compound, space group, case, method, remark, result
zincblende InAs, -, "chromium incorporated on the indium sublattice (Cr_In), defect conc. 1E20/cm3, q = +1, 2 unpaired e⁻, excl. free-carrier scattering", r²SCAN + T-matrix and Boltzmann transport, this method missed its lab check on dopants that give free carriers; leaves out scattering by the defect's spin or reorientation; the host's gap nearly or wholly closes in this functional, mean phonon-defect scattering rate τ⁻¹ at 0.5 THz from the mass perturbation VM alone 0.019 ns⁻¹; mean phonon-defect scattering rate τ⁻¹ at 1 THz from the mass perturbation VM alone 0.43 ns⁻¹; mean phonon-defect scattering rate τ⁻¹ at 1.5 THz from the mass perturbation VM alone 5.5 ns⁻¹; mean phonon-defect scattering rate τ⁻¹ at 2 THz from the mass perturbation VM alone 22 ns⁻¹
wurtzite ZnO, -, "barium incorporated on the zinc sublattice (Ba_Zn), neutral charge state, defect density 1×10²⁰ cm⁻³", PBEsol (partly with r²SCAN force constants) + T-matrix and Boltzmann transport, the same calculation in r2SCAN missed its lab check; the longest shear waves are probably too slow, mean phonon-defect scattering rate τ⁻¹ at 0.5 THz from the mass perturbation VM alone 0.016 ns⁻¹; mean phonon-defect scattering rate τ⁻¹ at 1 THz from the mass perturbation VM alone 0.29 ns⁻¹
beta-Ga2O3, C2/m, "selenium incorporated on the oxygen sublattice (Se_O), 3-coordinated O site (2 octahedral Ga neighbours), q = +2, off-center Se, phonon–free-carrier scattering excluded, N_defect = 1×10²⁰ cm⁻³", HSE06 (partly with r²SCAN force constants) + T-matrix and Boltzmann transport, the same calculation in r2SCAN missed its lab check on dopants that give free carriers, mean phonon-defect scattering rate τ⁻¹ at 1.5 THz from the mass perturbation VM alone 0.38 ns⁻¹; mean phonon-defect scattering rate τ⁻¹ at 2 THz from the mass perturbation VM alone 1.7 ns⁻¹; mean phonon-defect scattering rate τ⁻¹ at 3 THz from the mass perturbation VM alone 18 ns⁻¹; mean phonon-defect scattering rate τ⁻¹ at 4 THz from the mass perturbation VM alone 26 ns⁻¹; mean phonon-defect scattering rate τ⁻¹ at 6 THz from the mass perturbation VM alone 28 ns⁻¹
rocksalt MgO, -, "bismuth incorporated on the magnesium sublattice (Bi_Mg), charge state +3, free-carrier scattering neglected, defect concentration 1 × 10²⁰ cm⁻³", PBEsol (partly with r²SCAN force constants) + T-matrix and Boltzmann transport, the same calculation in r2SCAN missed its lab check on dopants that give free carriers, mean phonon-defect scattering rate τ⁻¹ at 2 THz from the mass perturbation VM alone 18 ns⁻¹; mean phonon-defect scattering rate τ⁻¹ at 3 THz from the mass perturbation VM alone 720 ns⁻¹; mean phonon-defect scattering rate τ⁻¹ at 4 THz from the mass perturbation VM alone 130 ns⁻¹; mean phonon-defect scattering rate τ⁻¹ at 6 THz from the mass perturbation VM alone 42 ns⁻¹; mean phonon-defect scattering rate τ⁻¹ at 8 THz from the mass perturbation VM alone 25 ns⁻¹; mean phonon-defect scattering rate τ⁻¹ at 12 THz from the mass perturbation VM alone 20 ns⁻¹
4H-SiC, -, "hydrogen incorporated on the carbon sublattice (H_C), 4H polytype, H displaced from the quasi-cubic C site, q = -1, defect density 1e20 cm^-3, without phonon-carrier scattering", r²SCAN + T-matrix and Boltzmann transport, "this method missed its lab check on dopants that give free carriers; rough, as a distortion around the defect is nearly unstable", mean phonon-defect scattering rate τ⁻¹ at 2 THz from the mass perturbation VM alone 0.010 ns⁻¹; mean phonon-defect scattering rate τ⁻¹ at 3 THz from the mass perturbation VM alone 0.051 ns⁻¹; mean phonon-defect scattering rate τ⁻¹ at 4 THz from the mass perturbation VM alone 0.16 ns⁻¹; mean phonon-defect scattering rate τ⁻¹ at 6 THz from the mass perturbation VM alone 0.79 ns⁻¹; mean phonon-defect scattering rate τ⁻¹ at 8 THz from the mass perturbation VM alone 2.6 ns⁻¹; mean phonon-defect scattering rate τ⁻¹ at 12 THz from the mass perturbation VM alone 5.8 ns⁻¹
wurtzite AlN, P6_3mc, "silicon incorporated on the nitrogen sublattice (Si_N), defect conc. 1E20/cm3, q = +1, 2 unpaired e⁻, excl. free-carrier scattering", PBEsol (partly with r²SCAN force constants) + T-matrix and Boltzmann transport, "the same calculation in r2SCAN missed its lab check on dopants that give free carriers; leaves out scattering by the defect's spin or reorientation; from a small supercell, whose images affect the defect strongly; sensitive to a small gap between the defect's levels", mean phonon-defect scattering rate τ⁻¹ at 2 THz from the mass perturbation VM alone 0.037 ns⁻¹; mean phonon-defect scattering rate τ⁻¹ at 3 THz from the mass perturbation VM alone 0.20 ns⁻¹; mean phonon-defect scattering rate τ⁻¹ at 4 THz from the mass perturbation VM alone 0.71 ns⁻¹; mean phonon-defect scattering rate τ⁻¹ at 6 THz from the mass perturbation VM alone 6.0 ns⁻¹; mean phonon-defect scattering rate τ⁻¹ at 8 THz from the mass perturbation VM alone 12 ns⁻¹; mean phonon-defect scattering rate τ⁻¹ at 12 THz from the mass perturbation VM alone 8.8 ns⁻¹
ZnInGaO4, R3m, "yttrium incorporated on the gallium sublattice (Y_Ga), ordered approximant, 1×10²⁶ neutral defects/m³", HSE06 (partly with r²SCAN force constants) + T-matrix and Boltzmann transport, "the same calculation in r2SCAN missed its lab check; the real, disordered material conducts heat much less well", mean phonon-defect scattering rate τ⁻¹ at 1.5 THz from the mass perturbation VM alone 0.041 ns⁻¹
diamond-cubic Ge, Fd-3m, "niobium at a substitutional site (Nb_Ge), charge state +1, off-site Nb (interstitial–vacancy-like), free-carrier scattering neglected, defect concentration 1×10²⁰ cm⁻³", HSE06 (partly with r²SCAN force constants) + T-matrix and Boltzmann transport, "the same calculation in r2SCAN missed its lab check on dopants that give free carriers; rough, as its electronic state depends on the k-points; the force constants are rough", mean phonon-defect scattering rate τ⁻¹ at 0.5 THz from the mass perturbation VM alone 0.00083 ns⁻¹; mean phonon-defect scattering rate τ⁻¹ at 1 THz from the mass perturbation VM alone 0.016 ns⁻¹; mean phonon-defect scattering rate τ⁻¹ at 1.5 THz from the mass perturbation VM alone 0.12 ns⁻¹; mean phonon-defect scattering rate τ⁻¹ at 2 THz from the mass perturbation VM alone 1.1 ns⁻¹; mean phonon-defect scattering rate τ⁻¹ at 3 THz from the mass perturbation VM alone 2.2 ns⁻¹; mean phonon-defect scattering rate τ⁻¹ at 4 THz from the mass perturbation VM alone 1.0 ns⁻¹
zincblende GaP, F-43m, "chlorine incorporated on the phosphorus sublattice (Cl_P), 1 x 10^20 uncharged defects per cm³, chlorine relaxed away from the ideal site", r²SCAN + T-matrix and Boltzmann transport, "this method missed its lab check; rough, as an atom is too loosely held to be harmonic", mean phonon-defect scattering rate τ⁻¹ at 0.5 THz from the mass perturbation VM alone 3.7e-05 ns⁻¹; mean phonon-defect scattering rate τ⁻¹ at 1 THz from the mass perturbation VM alone 0.00065 ns⁻¹; mean phonon-defect scattering rate τ⁻¹ at 1.5 THz from the mass perturbation VM alone 0.0038 ns⁻¹; mean phonon-defect scattering rate τ⁻¹ at 2 THz from the mass perturbation VM alone 0.016 ns⁻¹; mean phonon-defect scattering rate τ⁻¹ at 3 THz from the mass perturbation VM alone 0.16 ns⁻¹
rutile SnO2, P42/mnm, "Ga on Sn's site, charge +1, no free-carrier scattering, 1e20 defects/cm³", HSE06 (partly with r²SCAN force constants) + T-matrix and Boltzmann transport, the same calculation in r2SCAN missed its lab check on dopants that give free carriers, mean phonon-defect scattering rate τ⁻¹ at 1.5 THz from the mass perturbation VM alone 0.13 ns⁻¹; mean phonon-defect scattering rate τ⁻¹ at 2 THz from the mass perturbation VM alone 0.45 ns⁻¹; mean phonon-defect scattering rate τ⁻¹ at 3 THz from the mass perturbation VM alone 3.0 ns⁻¹; mean phonon-defect scattering rate τ⁻¹ at 4 THz from the mass perturbation VM alone 17 ns⁻¹; mean phonon-defect scattering rate τ⁻¹ at 6 THz from the mass perturbation VM alone 31 ns⁻¹; mean phonon-defect scattering rate τ⁻¹ at 8 THz from the mass perturbation VM alone 22 ns⁻¹